Simulation summary

Pt(111) + 3.7 F nm⁻² (terrace), etch step *PtF2 + *F → PtF3(g) (the Pt is an adatom, and takes F from the terrace), cell area 1.07 nm² by r²SCAN+rVV10 (remark: not checked against measurements; its electronic state is in doubt) → reaction energy (to the adsorbed products, before desorption) -0.22 eV
reactant complex of the gas-phase oxidative addition Ru(tmm)(CO)2 + CH3OH → RuH(CH3O)(tmm)(CO)2, singlet; tmm: trimethylenemethane by r²SCAN-D4//ωB97X-D3(BJ) (remark: not checked against measurements) → enthalpy at 298 K relative to the separated reactants -78.9 kJ/mol
bare TiN(100) surface, reaction Mo(PhEt)2 → C16H19Mo* + H* (by C-H scission, on the surface's metal atoms; Mo(PhEt)2 = bis(ethylbenzene)molybdenum) at a full inhibitor layer of trimethoxy(propyl)silane (bound by Si(nPr)(OMe)3 → SiC5H13O2* + CH3O*; 1.7 per nm²), less one molecule per cell,, 1.78 nm² supercell, gas pressure 10 Pa by transition-state theory on rev-vdW-DF2//r²SCAN+rVV10 (remark: not checked against measurements; an unconfirmed saddle; its electronic state is in doubt; with estimated vibrations) → Arrhenius activation energy of the reaction from the adsorbed state (250 °C) 1.12 eV, log10 of the rate constant of the reaction from the adsorbed state in s⁻¹ (250 °C) 2.1, log10 of the reverse rate constant in s⁻¹ (250 °C) -0.9, log10 of the reaction probability per collision (250 °C) -9.7
bare Si(001)(2×1) in a four-dimer periodic model, reaction SiHCl3(g) → SiHCl2* + Cl* (dissociative adsorption; the two halves go to the two atoms of one dimer) at whichever two nearby dimer atoms give the lowest path (bare Si and bare Si), surface supercell of 1.18 nm² by transition-state theory on HSE06-D3(BJ)//r²SCAN+rVV10 (remark: r2SCAN+rVV10 missed its lab check on barriers) → log10 of the rate constant of crossing the barrier in s⁻¹ (from the adsorbed state, 800 °C) 11.3, log10 of the rate constant of crossing the barrier in s⁻¹ (from the adsorbed state, 1000 °C) 11.4
non-crystalline SiO2 with 4.1 surface OH groups per square nanometer, reaction C2F3O2* + H* → CF3COOH at a full inhibitor layer of CF3COOH (bound by CF3COOH + OH* → C2O2F3* + H2O; 3.4 per nm²), supercell area of 1.45 nm² by optB88-vdW//r²SCAN+rVV10 (remark: r2SCAN+rVV10 missed its lab check on layers' densities and losses; one patch of a glass that a learned potential made; the adsorbed product is no minimum; the slab has a lower form) → reaction energy (to the adsorbed products) 0.54 eV, desorption energy of the gaseous product 0.77 eV
magnesia, magnesium-site gold, μi = μi(pure element) for every species by r²SCAN with HSE06 band edges (remark: not checked against measurements) → formation energy with Fermi level in mid gap 8.40 eV, most stable charge with Fermi level in mid gap 0.00 e
interstitial oxygen in amorphous indium gallium zinc oxide (In:Ga:Zn = 4:1:1), charge -2, as an oxide ion, with O bonded to In at 2.01 Å, In at 2.03 Å, In at 2.22 Å by DFT (r2SCAN) (remark: a learned potential made the glass) → highest harmonic wavenumber of the defect's atoms, with the host held 727 cm-1, Bader charge of that O -1.28 e
an isolated pair of neutral Al and Te atoms, lowest electronic state found, relative to the separate atoms by scalar-relativistic Hartree-Fock (remark: not checked against measurements) → interaction energy (1.8 Å apart) 3.402 eV, interaction energy (2 Å apart) -0.108 eV, interaction energy (2.2 Å apart) -1.436 eV
NH2/NH-terminated β-Si3N4(0001) with 6.0 NH2 nm⁻² and 6.0 NH nm⁻², N atom (in C4H12NSi; bonded to H, C and Si; accepting an H bond from N) of the adsorbed product of the step N-H* + SiH2(NHtBu)2 → N-SiH2(NHtBu)* + tBuNH2, surface concentration Γ = 0.67 nm⁻² by HSE06 ΔSCF on r²SCAN+rVV10 geometries (remark: its lab check passed, but had no case like this; the product may have lower forms) → core-level N 1s binding energy (from the vacuum level of the adsorbate-free surface, calibrated to one measured line) 402.43 eV, core-level N 1s binding-energy shift (relative to the substrate's own line) 1.99 eV
I-adsorbed Cu(111) (θ = 9.1 I/nm², initially adsorbate-free surface), cell area 0.66 nm² by r²SCAN+rVV10 (remark: a rebuilt layer, which a real surface needn't reach) → mean Bader charge before the modification (surface Cu bonded to 1 I of the added atoms) -0.03 e, mean Bader charge after the modification (surface Cu bonded to 1 I of the added atoms) 0.10 e, mean length of the intact back bonds to Cu before the modification (surface Cu bonded to 1 I of the added atoms) 2.512 Å, mean length of the intact back bonds to Cu after the modification (surface Cu bonded to 1 I of the added atoms) 2.512 Å
low-density amorphous InGaZnO4 (4.75 g/cm³), O atom (bonded to 1 In, 1 Ga and 1 Zn at 1.82 to 2.05 Å), undefected host, quenched structure no. 3 by DFT (r2SCAN) (remark: such values missed their lab check; a learned potential made the glass) → quadrupole coupling C_Q of ¹⁷O 4.95 MHz, field-gradient asymmetry η 0.63
SiCl4 adsorbed on GaN(10-10), with one F on each top Ga and one H on each top N, coverage 1.01 per nm², reacted: split into SiFCl3 (with F from the surface, unbound) and Cl (on Ga), 1 Si-Cl bond opened by RPBE-D3//r²SCAN+rVV10 (remark: not checked against measurements; other products may be lower) → reactive adsorption energy from the gas (negative if exothermic) -1.25 eV
cadmium sulphide (#186), substitutional Ag solute on the Cd site at the (0001) deformation fault (I2), q = -1 by DFT (r2SCAN) (remark: not checked against measurements) → segregation energy (on the site nearest the fault plane, negative if bound, from the side of the polar fault on which the guest's energy is lower) 0.022 eV, segregation energy (on the lowest site near the fault, negative if bound, from the side of the polar fault on which the guest's energy is lower) -0.002 eV
tetragonal zirconium dioxide, oxygen-site boron by hybrid DFT (HSE06) → highest stable charge 5 e, lowest stable charge -3 e
bare Ru(0001) surface, band of the up-and-down vibration of H bonded to three Ru (one mode per cell) at the reacting site after the step EtSH → SEt* + H* (EtSH dissociates at a bond to H), simulation cell of 1.0 nm² by DFT-PBEsol (remark: such values missed their lab check in r2SCAN+rVV10; the product may have lower forms) → harmonic wavenumber 1194 cm-1
4H-SiC (P63mc) with B on 2.08% of the Si sites (1.0×10²¹ cm⁻³), periodic array of neutral dopants, site beside 4 C (hexagonal), at the undoped r2SCAN lattice, site symmetry 3m, no spin-orbit coupling by TASK on r²SCAN geometries (remark: the same calculation in HSE06 missed its lab check; another form is close in energy, and other methods may prefer it) → optical effective mass (undoped host with as many holes in rigid bands) 1.02 m_e, unscreened plasma energy (undoped host with as many holes in rigid bands) 1.17 eV
aqueous cleavage of the Sn-O bond of Sn(CH3)(OH)2-OSn(OH)2CH3 (a cluster model of a tin-oxo resist) by water, hydrolysis in pure water, 3 additional explicit water molecules by LC-ωPBE-D3(BJ)/SMD//B3LYP-D4 (remark: this method missed its lab check; the change with temperature is unreliable; the metal has fewer neighbors than in many solids, so may react far more easily than its film; the metal may hold too few waters; ωB97M-V's barriers on metals are below measured ones; forms with a further bridge, which can be much lower, were left out) → log10 of the Eyring rate per bond in s⁻¹ (80 °C, in pure water) 8.3, log10 of the Eyring rate per bond in s⁻¹ (160 °C, in pure water) 7.5
interstitial hydrogen at the (101) twin boundary in NiSi (MnP structure type), one solute per 1.01 nm² of boundary area by DFT-PBEsol (remark: not checked against measurements; the fracture surfaces are metastable) → Rice-Wang change in the work of separation per solute atom (negative if embrittling) (solute at its most stable site on either fracture surface) -0.60 eV
gas-phase reaction BH2I → BHI + H by r²SCAN-D4//PBE0-D3(BJ) (remark: not checked against measurements) → reaction enthalpy at 298 K 411.6 kJ/mol
two-atom system of uncharged As and W in free space, ΔE = E_pair − ΣE_atom, lowest electronic state identified by scalar-relativistic CCSD(T) (remark: not checked against measurements; lacks spin-orbit coupling, which matters here) → interaction energy (1 Å apart) 186.4 eV, interaction energy (1.1 Å apart) 118.3 eV, interaction energy (1.3 Å apart) 48.35 eV, interaction energy (1.4 Å apart) 30.21 eV, interaction energy (1.5 Å apart) 17.99 eV, interaction energy (1.6 Å apart) 9.700 eV
antipolar orthorhombic (Pbca) ZrO2 with Ti on 6.25% of the cation sites, clamped to the polar phase's (111) plane at -3% biaxial strain, in its own lowest orientation, one quasi-random Zr30Ti2O64 cell by r²SCAN+rVV10 → effective coordination number of Ti 6.4, mean bond length of Ti 2.021 Å, effective coordination number of Zr 6.8, mean bond length of Zr 2.126 Å, effective coordination number of O 3.4, mean bond length of O 2.116 Å
gas-phase dissociative electron attachment e⁻ + Si(NsBu2) → Si + NsBu2⁻ by r²SCAN-D4//ωB97X-D3(BJ) (remark: not checked against measurements) → thermochemical threshold energy at 0 K 2.91 eV
single-atom Br adsorbate on the Mo(111) facet by optB88-vdW//rev-vdW-DF2 (remark: the same calculation in rev-vdW-DF2 missed its lab check on binding energies) → harmonic free energy of adsorption at 10 Pa (200 °C) -3.10 eV, harmonic free energy of adsorption at 10 Pa (300 °C) -2.90 eV, harmonic free energy of adsorption at 10 Pa (400 °C) -2.70 eV
zinc blende SiGe, defect pair of germanium-site boron and the hydrogen interstitial, an ordered alloy, charge 0, C3v symmetry, atom: the defect's B, with 1 H and 3 Si as neighbours by DFT (r2SCAN) → on-site force constant (stiffest axis, with all other atoms held) 13.6 eV/Å², on-site force constant (middle axis, with all other atoms held) 13.6 eV/Å², on-site force constant (softest axis, with all other atoms held) 11.1 eV/Å²
the aqueous equilibrium [Ba(H2O)9]²⁺ + C6H4O2²⁻ ⇌ [Ba(C6H4O2)(H2O)7] + 2 H2O, ligand, in any protonation state: catecholate by PBE0-D3(BJ)/SMD//B3LYP-D4 with 12 explicit outer waters (remark: the same calculation in ωB97M-V/SMD missed its lab check; the method's mean absolute error on like measurements is 2.2 log units) → log10 of the binding constant at 25 °C 7.2
gas-phase ion-pair formation e⁻ + Mg(thd)2 → Mg(thd)⁺ + thd⁻ + e⁻, thd: 2,2,6,6-tetramethyl-3,5-heptanedionato by B2GP-PLYP-D3(BJ)//ωB97X-D3(BJ) (remark: not checked against measurements) → thermochemical threshold energy at 0 K 8.63 eV
an isolated pair of neutral He and Mn atoms, lowest electronic state found, relative to the separate atoms by scalar-relativistic Hartree-Fock (remark: not checked against measurements) → interaction energy (1.2 Å apart) 7.060 eV, interaction energy (1.3 Å apart) 4.976 eV, interaction energy (1.4 Å apart) 3.618 eV, interaction energy (1.5 Å apart) 2.717 eV, interaction energy (1.6 Å apart) 2.103 eV, interaction energy (1.8 Å apart) 1.350 eV
amorphous In-Zn oxide (In:Zn = 1:1), H atom (of a hydroxyl; nearest O at 1.022 and 1.48 Å; its O has Zn at 2.14 Å (which has 4 O), In at 2.19 Å (5 O), In at 2.23 Å (6 O)) at interstitial H (charge -1; as a hydroxyl; nearest metals Zn at 2.5 Å, In at 2.6 Å, In at 2.7 Å, Zn at 2.8 Å and In at 2.8 Å) by HSE06 on r²SCAN geometries (remark: such values missed their lab check, which had only other elements; a learned potential made the glass; it may ionize in a larger cell; metals trap two of the electrons, and in HSE06 such forms are almost never as stable as charge +1; includes a lasting rearrangement of the glass) → quadrupole coupling C_Q of ²H 0.140 MHz, field-gradient asymmetry η 0.03
a parallel bilayer of WS2 sliding from AbA BcB to AbA CaC stacking, at -2% biaxial strain, sites lettered from the bottom, anions in capitals by rev-vdW-DF2 (remark: not checked against measurements) → lattice constant (fixed at the lone layer's with this strain) 3.107 Å, change in the electrostatic potential step (vacuum above minus below) 107.5 mV, switchable 2D polarization (half the magnitude of the change in the vertical dipole per area) 0.476 pC/m, 2D elastic constant C11 of one layer 174.6 N/m, 2D elastic constant C12 of one layer 35.4 N/m
Rh(cod) adsorbed on Rh(211), cod: 1,5-cyclooctadiene by rev-vdW-DF2 (remark: this method missed its lab check) → formation energy (against Rh(s), CH4(g) and H2(g)) 5.67 eV
pristine W(110), S atom (in C6H5S; bonded to C, and to 3 W of the surface) of reacted PhSH (split into C6H5S (on W) and H (on W)), surface concentration Γ = 0.88 nm⁻² by r²SCAN ΔSCF on r²SCAN+rVV10 geometries (remark: not checked against measurements; other products may be lower) → core-level S 2p3/2 binding-energy shift (relative to S bonded to H and C in gaseous PhSH, after adding the adsorbate-free surface's work function) -1.46 eV, initial-state part of the S 2p3/2 shift (relative to S bonded to H and C in gaseous PhSH, after adding the adsorbate-free surface's work function) 1.85 eV, final-state (screening) part of the S 2p3/2 shift (relative to S bonded to H and C in gaseous PhSH, after adding the adsorbate-free surface's work function) -3.31 eV
reaction RuH2(PF3)4(g) + 3/2 [Al(CH3)2Cl]2(g) + 1/2 H2(g) → RuAl(s) + 2 Al(CH3)3(g) + 4 PF3(g) + 3 HCl(g) by RPBE//rev-vdW-DF2 (remark: this method missed its lab check, putting depositions too far uphill) → electronic reaction energy 5.26 eV, reaction free energy with each gas at 1 bar (200 °C) 0.40 eV, reaction free energy with each gas at 1 bar (300 °C) -0.53 eV, reaction free energy with each gas at 1 bar (400 °C) -1.44 eV